Simulation summary

We ran PBEsol on Hf2CN (P4/nmm, #129) and found that its energy of formation is -1.49 eV/atom.
We ran LDA on CuY2Te (Cmcm, #63) (remark: doubtful: it includes the strain energy of another functional's geometry) and found that its energy of formation is -0.79 eV/atom.
When Al2Pd8Sb (C2/m, #12) is calculated with SevenNet-l3i5 (machine-learned potential), the energy of formation is -0.61 eV/atom.
When Ag2Au3Pt2 (C2/m, #12) is calculated with MACE-MPA-0 (machine-learned potential), the energy of formation is -0.02 eV/atom.
We ran r²SCAN+rVV10 on SrScAgTe2Se (Cmc21) (remark: doubtful: it includes the strain energy of another functional's geometry) and found that its energy of formation is -1.38 eV/atom.
We ran PET-OMAD-S (machine-learned potential) on CuPd2Ta (I4/mmm, #139) and found that its energy of formation is -0.35 eV/atom.
We ran r2SCAN on NiCoTa4 (Cmme, #67) and found that its energy of formation is -0.21 eV/atom.
We ran MACE-MPA-0 (machine-learned potential) on Ta2NbMo2S10 (Cm) (remark: doubtful: it includes the strain energy of another functional's geometry) and found that its energy of formation is -0.97 eV/atom.